Ti₂NiAl₃ (#156)
functional: r2SCAN
volumetric mass density: 4.259 g/cm³
avg. NN distance r_NN: 2.637 Å
unit-cell edge length a: 2.862 Å
unit-cell edge length c: 12.94 Å
average distance from the Ni site to its 12 nearest neighbors: 2.669 Å

BaMg₂Bi₂ (#139)
functional: WC
computed lowest direct band-gap energy E_dir: 0.395 eV

FrRbAg₂Te₂ (#164)
functional: HSE06
remark: without LO-TO splitting
top zone-centre optical mode: 127 cm-1

OsFeP₄ (#10)
functional: HSE06
highest phonon frequency at q = 0 for the cell used in the calculation: 527.0 cm-1

VRh (#10), biaxially strained by -1% in the (001) plane
functional: r2SCAN
lowest optical phonon frequency at Γ (imaginary shown as negative): 120.0 cm-1

TaWTi (#38), using the TaWMo cell parameters
functional: r²SCAN+SOC
average DOS within approximately ±0.2 eV of the Fermi level: 1.051 states/eV per atom

SiGe (#194)
functional: GFN1-xTB (tight binding)
cell volume per atom: 18.6 Å³ per atom

Hg₂Zn₃SeTe₄ (#160)
functional: PBEsol
cell volume per atom: 29.4 Å³ per atom

In₃AlPSb₃ (#160), using the Ga₃AlPSb₃ cell parameters
functional: r²SCAN+D3(BJ)-ATM
computed E_gap: 0.00 eV

Sc₃Zr (#221)
functional: HSE06
remark: without LO-TO splitting
top zone-centre optical mode: 215 cm-1

Ga₂PSb (#8)
functional: HSE06
computed lowest direct band-gap energy E_dir: 1.106 eV

Mg₄ZrAg (#123)
functional: PBEsol
remark: doubtful
phonon contribution to the basal-plane electrical resistivity at 300 K: 10.94 μΩ-cm
phonon-limited electrical resistivity ρ_c at 300 K: 37.02 μΩ-cm
λ: 0.255
electron MFP at 300 K: 11.20 nm

half-Heusler lithium zinc arsenide
functional: PBEsol
lowest optical phonon frequency at Γ (imaginary shown as negative): 183.2 cm-1
mean phonon thermal conductivity κ_ph at a temperature of 300 K: 6.476 W/mK
directionally averaged lattice thermal conductivity at 300 K without isotope scattering: 6.637 W/mK

Cu₃Al (#139)
functional: r2SCAN
average DOS within approximately ±0.2 eV of the Fermi level: 0.305 states/eV per atom
average Fermi velocity: 10.02 10⁵ m/s
unscreened plasma energy averaged over polarisation directions: 8.642 eV
bare in-plane plasma frequency ω_p,ab: 8.785 eV
ħω_p,c: 8.348 eV
orientation-averaged ρλ product: 7.297 10⁻¹⁶ Ω m²

Sc₂Co₂RuIr (#12)
functional: PBEsol
bulk elastic modulus: 196 GPa

Pb₄ZnS₃Se₂ (#107)
functional: vdW-DF3-opt1
formation energy: -0.56 eV atom⁻¹

CuCoPd₂As₂ (#115)
functional: HSE06
cell volume per atom: 14.8 Å³ per atom

rhombohedral bismuth (#166), uniaxial strain ε = +1.5% along [11̄00]
functional: r2SCAN
remark: without LO-TO splitting
top zone-centre optical mode: 112 cm-1
experiment: unstrained Bi (rhombohedral, R-3m): highest zone-centre phonon 100 cm⁻¹ (inelastic neutron scattering)

TaRu₃B (#221)
functional: r²SCAN+rVV10
formation energy: -0.32 eV atom⁻¹

BAlIn₂N₃P (#38)
functional: r2SCAN
computed E_gap: 0.54 eV

BaCa₂LaIr (#123), using the BaCa₂LaNi cell parameters
functional: HSE06
computed E_gap: 0.00 eV

chlorine azide (#36)
functional: LDA
computed E_gap: 1.91 eV

ScAlN2 (R3m), +1% biaxial strain in the (0001) plane
functional: DD-RSH-CAM
computed lowest direct band-gap energy E_dir: 4.847 eV

ZrPd₅ (#65)
functional: HSE06
remark: without LO-TO splitting
top zone-centre optical mode: 201 cm-1

aluminum nitride (#216), biaxially strained by +1% in the (001) plane
functional: r2SCAN
volumetric mass density: 3.240 g/cm³
avg. NN distance r_NN: 1.897 Å
shortest Al nearest-neighbour distance: 1.897 Å
maximum distance from Al to its first-shell neighbors: 1.897 Å
(001) out-of-plane strain: -1.083 %
experiment: unstrained AlN (wurtzite, P63mc): density 3.3 g/cm³ (298 K)

Y₂Rh₂In (#71)
functional: r2SCAN
remark: without LO-TO splitting
top zone-centre optical mode: 194 cm-1

Cs₃SO₄F (#215)
functional: DD-RSH-CAM
computed lowest direct band-gap energy E_dir: 9.221 eV

GaAl₄As₅ (#119)
functional: GFN1-xTB (tight binding)
bulk elastic modulus: 65 GPa

Ta₂NbWAg₂ (#65)
functional: PBEsol
lowest optical phonon frequency at Γ (imaginary shown as negative): 34.30 cm-1

Al₄P₃As (#160)
functional: GFN1-xTB (tight binding)
remark: without LO-TO splitting
top zone-centre optical mode: 423 cm-1

SnCSi (#44), biaxially strained by +2.4% in the (001) plane
functional: CHGNet 0.3.0 (machine-learned potential)
remark: without LO-TO splitting
top zone-centre optical mode: 628 cm-1

Y₃Sc₃CuSi₂ (#189)
functional: PBEsol
remark: doubtful: the average over energy may be far from the value at the Fermi level itself, and can even change the other way
average DOS within approximately ±0.2 eV of the Fermi level: 1.534 states/eV per atom